Simulation summary

rMS-RPBEl gives Rh2In3 in P-3m1 an average volume per atom of 19.3 Å³/atom.